DFT results

[HSE06] CaZnFeAs2O10 (P-1): calculated energy band gap = 2.6 eV
[r²SCAN+rVV10 shifted to the HSE06 gap] Np2ScK3Te6 (C2/m): optical absorption coefficient for vertical transitions at a wavelength of 589 nm = 13 per μm